Computed values

formula & space group & case & functional & remark & result \\
\hline
AgMnO2 & C2/m, No. 12 & - & r2SCAN & not the ground state & maximum local spin moment 3.474 μB \\
Zr2O & P-3m1, No. 164 & - & HSE06 & - & density of electronic states g(E) within roughly 0.2 eV on either side of the Fermi level 0.241 states/eV per atom; mean Fermi velocity ⟨v_F⟩ 6.830 10⁵ m/s \\
Ga7P3As4 & R3 & Cd substituting for Ga (site 3 of 3), 1 in 14 & PBEsol & - & substitution energy E_sub 1.39 eV \\
Nb5GaSb2 & C2/c, No. 15 & point defect Cd(Ga), site fraction 1/4 & LDA & - & density of electronic states g(E) within roughly 0.4 eV on either side of the Fermi level 0.596 states/eV per atom \\
Sr5Ga2Al3Sn & P-6m2, No. 187 & neutral point defect V(Al), supercell of 33 atoms & r2SCAN & - & mean outward relaxation of the nearest neighbours around the defect 0.002 angstrom; largest displacement magnitude among host-lattice atoms 0.263 angstrom \\
Sn3GeSi10 & R3m, No. 160 & neutral point defect V(Si) (site 4 of 10), 42-atom supercell, referenced to the pure elements & r2SCAN & doubtful: a label or description may not fit the structure that was computed & ΔE_f 3.53 eV \\
NbW3C4 & Fmm2, No. 42 & - & PBEsol & - & formation energy per atom -0.23 eV/atom \\
A15 triniobium germanide & - & point defect Pb(Ge), site fraction 1/8 & AM05 & - & density of electronic states g(E) within roughly 0.4 eV on either side of the Fermi level 1.097 states/eV per atom \\
Ta2BSe2 & R-3m, No. 166 & - & LDA & - & density of electronic states g(E) within roughly 0.2 eV on either side of the Fermi level 0.351 states/eV per atom \\
MgGa2GeO6(100) & C2/c, No. 15 & 8.3-Å-thick slab & HSE06 & - & calculated bandgap 4.36 eV \\
GaAlBAs3(100) & Imm2, No. 44 & 7.5-Å-thick slab & HISS & - & calculated lowest direct band-gap energy E_dir 1.701 eV \\
HfSnPtSe6 & Cm & sheet, 1 layer & HSE06+D3 & - & calculated bandgap 1.60 eV \\
Ba2InO4 & I4/mmm & - & LDA & - & B_0 101 GPa \\
IrIn2 & - & thin (110)-oriented layer, ~9 Å thick, outermost In replaced by Zn & r2SCAN & - & work function φ 4.52 eV \\
Pd2Te3 & R-3c, No. 167 & point defect Br(Te), site fraction 1/18 & PET-OMAD-S (machine-learned potential) & - & substitution energy E_sub -0.04 eV \\
NaCeSe2(11-20) & R-3m, No. 166 & 12.7-Å-thick slab & PBEsol & - & mean distance to the closest neighbouring atom 2.877 angstrom; separation of the film's two opposite outermost atomic planes 10.60 angstrom; shortest interatomic distance d_min 2.813 angstrom \\